Computed values

| Crystal | Space group | System | Theory | Remark | Result |
|---|---|---|---|---|---|
| HgSnPb2Te4 | P4mm | - | PBEsol | doubtful | density of states within about 0.4 eV of the Fermi energy 0.250 states/eV per atom |
| W$_{2}$Mo$_{2}$GeSi$_{7}$ | P4mm, tetragonal | +2.4% (001) biaxial strain | PBE | - | density of states within about 0.4 eV of the Fermi energy 0.136 states/eV per atom; strain-induced change in total energy 21.81 meV atom⁻¹; direction-averaged in-plane stress σ$_{ip}$ (positive for tension) 10.18 GPa |
| Mg$_{2}$AsO$_{5}$ | Pnnm, orthorhombic | uniaxial strain ε = -2% along [010] | PBEsol | doubtful | density of states within about 0.4 eV of the Fermi energy 0.481 states/eV per atom |
| IrCoNi$_{2}$Si$_{8}$ | Cm, monoclinic | - | AM05 | - | density of states within about 0.4 eV of the Fermi energy 0.208 states/eV per atom |
| Pb6C5Ge | P3m1 | - | rev-vdW-DF2 | doubtful: the average over energy may be far from the value at the Fermi level itself, and can even change the other way | density of states within about 0.4 eV of the Fermi energy 0.197 states/eV per atom |
| TlCrF3 | Pm-3m | - | PBEsol | - | density of states within about 0.4 eV of the Fermi energy 0.217 states/eV per atom; spin polarization around the Fermi energy 96.47 %; largest single-site spin moment (m$_{max}$) 3.175 Bohr magnetons |
| Fe$_{7}$Pt$_{8}$Ni | Cmmm, orthorhombic | - | PBEsol | - | density of states within about 0.4 eV of the Fermi energy 0.876 states/eV per atom; spin polarization around the Fermi energy -32.98 %; largest single-site spin moment (m$_{max}$) 2.902 Bohr magnetons |
| WCr2B3 | Amm2 | +2% biaxial strain in the (001) plane | PBEsol | - | density of states within about 0.4 eV of the Fermi energy 0.681 states/eV per atom; strain-induced change in total energy 13.33 meV atom⁻¹; direction-averaged in-plane stress σ$_{ip}$ (positive for tension) 11.75 GPa |
| CrTiNbN$_{3}$ | P-3m1, trigonal | P-3m1-ordered, unlike-pair fraction 33% | MS2 | - | density of states within about 0.4 eV of the Fermi energy 0.338 states/eV per atom; spin polarization around the Fermi energy -16.59 %; largest single-site spin moment (m$_{max}$) 2.491 Bohr magnetons |
| TaNb3O8 | Cmmm | +1% uniaxial strain along [001], other dimensions held | PBEsol | - | density of states within about 0.4 eV of the Fermi energy 0.477 states/eV per atom; strain-induced change in total energy 1.287 meV atom⁻¹; uniaxial stress σ (positive in tension) 3.464 GPa |
| Si$_{2}$CGe | Cm, monoclinic | uniaxial strain ε = +3% along [100] | LDA | - | density of states within about 0.4 eV of the Fermi energy 0.197 states/eV per atom |
| InLi$_{7}$O$_{4}$ | Pmmm, orthorhombic | - | TPSS | - | density of states within about 0.4 eV of the Fermi energy 0.228 states/eV per atom |